First-principles data

1. BN (space group F-43m), recoiling B atom, bonded to 4 N, 184-atom cell at 0 K, kicked along [-1 1 0.2], 43° from pointing at a bonded neighbour, on a line that passes 0.3 Å from the B atom 2.5 Å ahead: r2SCAN molecular dynamics maximum displacement of the primary knock-on atom after a recoil of 74 eV 3.81 Å, maximum displacement of the primary knock-on atom after a recoil of 88.7 eV 3.89 Å, maximum displacement of the primary knock-on atom after a recoil of 106 eV 3.99 Å, maximum displacement of the primary knock-on atom after a recoil of 117 eV 5.39 Å, maximum displacement of the primary knock-on atom after a recoil of 128 eV 5.11 Å
2. SiO₂, Si recoil, 180-atom α-quartz-type supercell at 0 K, primary knock-on atom with 4 bonded O neighbors, impulse tilted approx. 3° from [112̄0] and 56° from the direction toward one of them, Si atom at forward distance 4.9 Å and perpendicular distance 0.3 Å: r2SCAN molecular dynamics maximum displacement of the primary knock-on atom after a recoil of 11.9 eV 1.56 Å, maximum displacement of the primary knock-on atom after a recoil of 14.3 eV 1.86 Å, maximum displacement of the primary knock-on atom after a recoil of 17.2 eV 2.03 Å, maximum displacement of the primary knock-on atom after a recoil of 20.6 eV 2.31 Å, maximum displacement of the primary knock-on atom after a recoil of 24.8 eV 2.72 Å, maximum displacement of the primary knock-on atom after a recoil of 29.7 eV 3.29 Å
3. ordered In₀.₅Ga₀.₅As, In recoil, CuAu-ordered zinc-blende lattice, recoiling atom coordinated by 4 As, 144-atom supercell at 0 K, launched along [0.59 -0.24 1] (47° from the nearest bonded neighbour), 1.1 Å impact parameter on the As atom 4.7 Å ahead: r2SCAN molecular dynamics maximum displacement of the primary knock-on atom after a recoil of 6.91 eV 2.55 Å, maximum displacement of the primary knock-on atom after a recoil of 8.29 eV 2.80 Å, maximum displacement of the primary knock-on atom after a recoil of 9.95 eV 3.18 Å, maximum displacement of the primary knock-on atom after a recoil of 11.9 eV 3.71 Å, maximum displacement of the primary knock-on atom after a recoil of 13.1 eV 4.57 Å, maximum displacement of the primary knock-on atom after a recoil of 14.3 eV 5.45 Å
4. Si₂N₂O, O recoil, sinoite structure, axes c < b < a, PKA bonded to 2 Si, 200-atom supercell, 0 K, recoil about 3° off the line of one of its bonds, towards that neighbour, 3° from the nearest bond direction, 84° from the c axis, impact parameter 0.1 Å to the Si atom 1.6 Å ahead: r2SCAN molecular dynamics (remark: the pseudopotentials are a few % off in the closest collision) maximum displacement of the primary knock-on atom after a recoil of 46.9 eV 3.11 Å, maximum displacement of the primary knock-on atom after a recoil of 51.4 eV 4.30 Å